DFT results

| compound | system | method | remark | RPBE dissociative adsorption energy of NH$_3$ (adjacent fragments) [eV] |
|---|---|---|---|---|
| hexagonal Mn$_5$Si$_3$ | (0001) slab | RPBE | on (0001), next to Mn | -0.33 |